Computed values

zinc aluminum selenide ZnAl2Se4 (space group I-4) | r2SCAN+rVV10 | net magnetization: 0.00 μB/atom
Sb3Se2 (space group R-3m) | r2SCAN+rVV10 | net magnetization: 0.00 μB/atom
Sc4Ru3Ga (space group R-3m) | r2SCAN | net magnetization: 0.00 μB/atom
Sr2CaUO6 (space group P21/c) | r2SCAN | net magnetization: 0.00 μB/atom
Y6CoNi intermetallic (space group Pmc2_1) | r2SCAN | net magnetization: 0.14 μB/atom
RaTa7O9 (space group P4/mmm) | r2SCAN | net magnetization: 0.00 μB/atom
MoCr2 intermetallic (space group Fd-3m) | r2SCAN+rVV10 | net magnetization: 0.00 μB/atom
Lu6RhBi2 (space group P-62m) | r2SCAN | net magnetization: 0.33 μB/atom